* Al3Pt2 in P-3m1, #164, vacancy-mediated Pt self-diffusion jump, 2.98 Å jump with fractional vector 0.33, 0.67, -0.33: RPBE (remark: not checked against measurements) energy barrier 2.79 eV
* ZnO (hexagonal, P63mc) with 6.25% Ti occupancy on the Zn site (2.6×10²¹ cm⁻³), periodic array of neutral dopants, at the undoped r2SCAN lattice, no spin-orbit coupling: r²SCAN (remark: not checked against measurements) mean energy of the lowest majority-spin Ti d level in the conduction band (above the valence band edge) 2.99 eV, bottom of the lowest majority-spin Ti d level in the conduction band (above the valence band edge) 2.73 eV, top of the lowest majority-spin Ti d level in the conduction band (above the valence band edge) 3.12 eV, filling of the lowest majority-spin Ti d level in the conduction band 46 %, share on Ti of the lowest majority-spin Ti d level in the conduction band 83 %
* orthorhombic Hf0.5Zr0.5O2(100) slab supported on non-crystalline Al2O3, Al atom (bonded to 4 O at 1.76 to 1.83 Å; 3.3 Å from the defect's centre; 3.8 Å into the amorphous Al2O3 from the interface) at interstitial H (charge +1; 1.5 Å into the amorphous Al2O3 from the interface) in a stack: HSE06 ΔSCF (remark: atoms' shifts narrowly missed their lab check; one small model of the interface; the alloy is an ordered stand-in; the frozen core made Al's shifts 12% off in test molecules) core-level Al 2p binding-energy shift (relative to the mean line inside the amorphous Al2O3 without the defect) 0.20 eV
* hydroxylated α-cristobalite SiO2(101) (single silanols, 4.9 OH/nm²), O atom (in C2H7O2Si; bonded to O and Si) of the adsorbed product of the step O-SiMe2(NMe2)* + H2O2 → O-SiMe2(OOH)* + HNMe2 (earlier: SiMe2(NMe2)2 binds at O-H and loses NMe2 as HNMe2), coverage 0.61 per nm²: HSE06 ΔSCF on r2SCAN+rVV10 geometries (remark: not checked against measurements; the product may have lower forms; less sure, as electrons probably drifted into a level that the hole pulls down) core-level O 1s binding-energy shift (relative to O bonded to H and O in gaseous H2O2) -2.01 eV
* non-crystalline In–Ga–Zn oxide with [In]:[Ga]:[Zn] = 1:2:1, O atom (bonded to 3 Ga; 3.96 Å from the defect) at interstitial H (charge -1; as H on metal; nearest metals In at 1.8 Å, In at 2.6 Å, In at 3.2 Å, In at 3.4 Å and Ga at 3.4 Å): LAK on r2SCAN geometries (remark: such values missed their lab check; a learned potential made the glass; usually not the lowest form at this charge; the sign means little, as η is near 1) quadrupole coupling C_Q of ¹⁷O -4.60 MHz
* vapor-phase ligand metathesis of HfF4 with AlH(CH3)2 giving HfHF3 and Al(CH3)2F: ωB97X-D3(BJ) Hf-F distance (reacting bond in the first reactant) 1.90 Å, Hf-F Mayer bond order (reacting bond in the first reactant) 0.98, Hirshfeld charge on the Hf in the first reactant 1.07 e, Al-H distance (reacting bond in the second reactant) 1.59 Å, Al-H Mayer bond order (reacting bond in the second reactant) 0.94, Hirshfeld charge on the Al in the second reactant 0.55 e
* amorphous In-Ga-Zn oxide (In:Ga:Zn = 10:1:1), O atom (bonded to 4 In at 2.11 to 2.31 Å), defect-free, quenched sample 1: LAK on r2SCAN geometries (remark: such values missed their lab check; a learned potential made the glass) quadrupole coupling C_Q of ¹⁷O 1.57 MHz
* bare W(110), C atom (in C2H6Al; bonded to 3 H and Al) of the adsorbed product of the step AlMe3 → AlMe2* + Me*, coverage 0.88 per nm²: r2SCAN on r2SCAN+rVV10 geometries (remark: the product may have lower forms) Bader charge of C (ground state) -0.73 e, Bader charge of C (with the core hole, counting its charge) -1.36 e, adsorbate's gain of Bader electrons with the core hole (which overstates the charge transfer) 0.69
* F in place of one Mo atom 1.1 Å below the Si-terminated tetragonal MoSi2(112) surface, F relaxes off the site: BEEF-vdW on rescaled rev-vdW-DF2 geometries (remark: the same calculation in rev-vdW-DF2 missed its lab check on pure metals; metastable, as the impurity lies over 1 eV lower away from the site) substitution energy (F taken from gaseous HF minus ½ H2, Mo returned to solid Mo) 2.69 eV, segregation energy (from the like site 5.0 Å deep, negative if this site is favored) -1.87 eV
* adsorbed Rh monomer on Si(100)-(2×1) with one Cl at each end of every surface dimer: r2SCAN+rVV10 distance to the nearest Si atom (at the easiest hop's saddle) 2.25 Å, height above the clean surface's outermost atom (at the easiest hop's saddle) -2.20 Å, Bader charge (at the easiest hop's saddle) -0.78 e, magnitude of its Hirshfeld spin moment (at the easiest hop's saddle) 0.51 μB
* initially bare GaN(10-10), after replacing 4.1 N per nm² by 3 Cl each, 0.99 nm² cell: rev-vdW-DF2//r2SCAN+rVV10 (remark: a rebuilt layer, which a real surface needn't reach) shift of the vacuum level from the unmodified surface (against the potential deep in the slab) 1.41 eV
* step TiCl2* + H* → TiCl* + HCl* on the Si-terminated (111) facet of the C54 phase of TiSi2: r2SCAN+rVV10//rev-vdW-DF2 (remark: the same calculation in rev-vdW-DF2 missed its lab check) activation barrier from the separately adsorbed reactants 1.54 eV
* P21/c-phase ZrO2 doped with molybdenum (6.25% of cation sites), charge-balanced by cation vacancies (3.12% of cation sites), stress-free, one quasi-random Zr29Mo2O64 cell: GGA-PBEsol (remark: not checked against measurements) energy relative to the polar Pca21 phase -50.8 meV per formula unit
* gas-phase reaction InH2(NHMe) → InH2 + NHMe: PBE0-D3(BJ) (remark: not checked against measurements) bond dissociation enthalpy at 298 K 278.2 kJ/mol, reaction entropy at 298 K and 1 bar 161 J/(mol K)
* the product complex of the gas-phase ligand exchange WOCl4 + AlI3 → WOCl3I + AlClI2, singlet: ωB97X-D3(BJ) W-Cl distance (bond that the reaction breaks) 2.71 Å, W-Cl Mayer bond order (bond that the reaction breaks) 0.40, Al-I distance (bond that the reaction breaks) 5.41 Å, Al-I Mayer bond order (bond that the reaction breaks) 0.00, W-I distance (bond that the reaction forms) 2.57 Å, W-I Mayer bond order (bond that the reaction forms) 1.29
* non-crystalline In–Ga–Zn oxide with [In]:[Ga]:[Zn] = 5:1:3, O atom (bonded to 1 Ga and 3 Zn; 3.39 Å from the defect) at an O vacancy (charge +2; the missing O was bonded to 1 Ga and 2 Zn; nearest metals Zn at 2.4 Å, Zn at 2.5 Å, Ga at 2.7 Å, In at 2.9 Å and Ga at 3.4 Å): HSE06 on r2SCAN geometries (remark: such values missed their lab check; a learned potential made the glass; the sign means little, as η is near 1) quadrupole coupling C_Q of ¹⁷O -1.93 MHz
* reaction H2* → 2 H* on Ir(111) precovered with 2.5 (MeCp) per nm², 1.61 nm² cell: rev-vdW-DF2 (remark: not checked against measurements) reaction energy (each species adsorbed separately) -0.81 eV
* clean Cu(111), reaction HfCp(OMe)3 → Hf(OMe)3* + C5H5* (HfCp(OMe)3 = (cyclopentadienyl)trimethoxohafnium), 0.88 nm² cell: r2SCAN+rVV10 (remark: crowded by its periodic images) Hf-C distance at the transition state (a bond that the reaction breaks, shortest of 5) 2.77 Å, Hf-C distance at the transition state (a bond that the reaction breaks, longest of 5) 4.71 Å, lower bound on the transition state's imaginary frequency 19 cm-1, zero-point correction to the transition-state energy (relative to the separated reactants) -0.06 eV
* AlCu in C2/m, #12, stoichiometric crystal, cell with β = 125°: RPBE + transition-state theory with r2SCAN vibrations (remark: the same calculation in r2SCAN missed its lab check on diffusion in compounds; leaves out a mechanism that could be faster; a lower path may exist) Arrhenius activation energy at 300 °C of the net-transport (not tracer) diffusivity of Al (along b) 1.51 eV, log10 of the net-transport (not tracer) diffusivity of Al in cm²/s at 100 °C (along b) -21.4, log10 of the net-transport (not tracer) diffusivity of Al in cm²/s at 300 °C (along b) -14.3, log10 of the net-transport (not tracer) diffusivity of Al in cm²/s at 400 °C (along b) -12.3
* Sn-substituted ZrO2 with the tetragonal P42/nmc structure and an Sn cation fraction of 18.8%, stress-free, one quasi-random Zr26Sn6O64 cell: r2SCAN+rVV10 density 6.269 g/cm³, effective polar phonon frequency 188 cm-1
* InGaZnO4 in the amorphous phase, In atom (with a share of the trapped electrons; neighbours O at 2.06, 2.20 and 2.25 Å; nearest metal Zn at 2.48 Å; 4.01 Å from the defect) at interstitial H (charge -1; as a hydroxyl; nearest metals Zn at 2.2 Å, Zn at 2.4 Å, In at 2.8 Å, Ga at 2.9 Å and Zn at 3.1 Å): r2SCAN ΔSCF (remark: not checked against measurements; a learned potential made the glass; metals trap two of the electrons, and in HSE06 such forms are almost never as stable as charge +1; includes a lasting rearrangement of the glass; without the cell's charged background, about 0.2 eV higher per unit of positive charge) core-level In 3d binding-energy shift (relative to its element's mean in the defect-free film) -0.50 eV
* gas-phase EI fragmentation pathway CoF2(NH2) + e⁻ → CoF(NH2) + F⁺ + 2e⁻: CCSD(T)//ωB97X-D3(BJ) (remark: not checked against measurements) thermochemical threshold energy at 0 K 20.87 eV
* 5-atom In cluster on the Ru(0001) surface, lowest form found, unreacted with the surface: GGA-PBEsol (remark: the same calculation in r2SCAN+rVV10 missed its lab check; a larger cell may hold a lower, longer shape) binding energy per atom against isolated adatoms (positive if bound) 0.13 eV, energy to detach one atom as an isolated adatom 0.19 eV, binding energy per atom against free atoms (positive if bound) 3.64 eV, energy to split into adsorbed clusters of 3 and 2 atoms 0.23 eV
* non-crystalline In–Ga–Zn oxide with [In]:[Ga]:[Zn] = 2:1:1, O atom (neighbours Ga at 1.90 Å (which has 4 O), In at 2.06 Å (4 O), In at 2.14 Å (6 O); 2.94 Å from the defect) at an O vacancy holding one H (charge +1; as H on metal; the missing O was bonded to 1 In, 1 Ga and 1 Zn; nearest metals Ga at 1.8 Å, In at 2.3 Å, Zn at 2.6 Å, Ga at 3.3 Å and Zn at 3.5 Å): r2SCAN ΔSCF (remark: not checked against measurements; a learned potential made the glass; without the cell's charged background, about 0.2 eV higher per unit of positive charge) core-level O 1s binding-energy shift (relative to its element's mean in the defect-free film) 0.10 eV
* gaseous GaCl, name: gallium monochloride: ωB97M-V//ωB97X-D3(BJ) (remark: not checked against measurements) adiabatic ionization energy 9.92 eV, adiabatic electron affinity 0.16 eV, anion vertical detachment energy 0.26 eV
* SiCl2OCH(CH2N(CH3)2)(CH3)* → SiClOCH(CH2N(CH3)2)(CH3)* + Cl* on the Si-terminated NiSi2(111) surface: rev-vdW-DF2 Si-Cl distance in the transition state (breaking bond) 3.04 Å, magnitude of the transition state's imaginary frequency (rigid slab) 66 cm-1, net Bader charge on the adsorbate in the transition state -0.62 e, zero-point correction to the forward barrier -0.04 eV
* rearranged form of amorphous Si3N4 with NH2 and NH, one impact of a neutral 50 eV Ar atom, incident along the normal, on a line that passes 1.12 Å from N 4.2 Å below the top and 0.41 Å from Si 5.2 Å below the top, slab at 0 K, depths below the host's highest atom, negative above it: r2SCAN molecular dynamics (remark: one trajectory, not a mean; a learned potential made the glass) gain in potential energy (at 380.1 fs) 7.98 eV, gain in potential energy (at 420.6 fs) 7.23 eV
* NH(ads) on Mo(111), 1.2 nm² cell: rev-vdW-DF2 (remark: the surface itself rearranges; at best metastable in rev-vdW-DF2) mean formation energy per adsorbate (15.0 per nm², against NH3(g) and H2(g)) -0.44 eV
* gaseous CH2FCH: ωB97M-V//ωB97X-D3(BJ) (remark: not checked against measurements; a ground state's spin is unsure) adiabatic ionization energy (the cation is rearranged) 6.80 eV
* gaseous AlI3: PBE0-D3(BJ) dipole moment 0.00 D, HOMO energy -7.75 eV, calculated HOMO-LUMO gap 5.80 eV, zero-point energy 7.8 kJ/mol, standard entropy at 298 K 366 J/(mol K)
* ZnF2(110) surface, reaction ZnCl* + F* → Zn vacancy + ZnFCl(g) at a top Zn atom (originally bonded to 5 F), 1.65 nm² cell: rev-vdW-DF2//r2SCAN+rVV10 (remark: not checked against measurements) desorption energy of the etch product 2.76 eV
* an isolated pair of neutral B and V atoms, lowest electronic state found, spin-unrestricted: scalar-relativistic Hartree-Fock (remark: unlike r2SCAN's) net number of unpaired spins (0.8 Å apart) 2, net number of unpaired spins (1.5 Å apart) 4, net number of unpaired spins (1.6 Å apart) 6